With r²SCAN+rVV10, we obtain for orthorhombic Ba15SrTi16O48 (space group Imm2) a volume of 12.8 Å³ per atom.